First-principles data

DFT-HSE06 gives HfSiC2 in P3m1 a calculated band gap of 1.91 eV.
GW (G₀W₀@PBE) predicts that InGaAlP3 in P3m1 has a calculated band gap of 1.89 eV.
GW (G₀W₀@PBE) gives WS2 in P63/mmc (on the lattice of WSe2) a calculated band gap of 1.21 eV. As measured, unstrained WS2 (2H, P63/mmc) has a band gap of 1.35 eV (bulk).
PW91 predicts that rhombohedral magnesium silicon nitride (MgSiN₂) in R3m, No. 160 has a calculated band gap of 1.38 eV. Measurements on MgSiN2 (Pna21) find a band gap of 5.6 eV (X-ray emission and absorption).
r²SCAN+D3(BJ) predicts that Sn3N4 in I-43d has a calculated band gap of 0.55 eV. Experimentally, Sn3N4 (γ, spinel, Fd-3m) has a band gap of 1.6 eV (direct, approximate).
PBE0@PBE gives orthorhombic lithium orthozirconate (Li₄ZrO₄) in Cmcm, No. 63 a calculated band gap of 6.88 eV.
GFN1-xTB (tight binding) gives SnSi4Ge5 in I-4 (+1.6% uniaxial strain along [001]) a calculated band gap of 0.40 eV.
DFT-PBEsol predicts that monoclinic Sn₆C₅ in C2/m, No. 12 (+6.75% shear, axes [010] and [001]) has a calculated band gap of 0.00 eV.
optB88-vdW predicts that NbWMo2Se8 in Pmm2 has a calculated band gap of 0.00 eV.
DFT-PBEsol predicts that rhombohedral TiNb₄C₂N₃ in R-3m, No. 166 has a calculated band gap of 0.00 eV.
GLLB-SC gives an atomically thin sheet of Ga₄Se₃S a calculated band gap of 3.32 eV.
DFT-PBE gives orthorhombic Ga₃AlSb₄ in Amm2, No. 38 (at 1.5 gigapascals) a calculated band gap of 0.39 eV.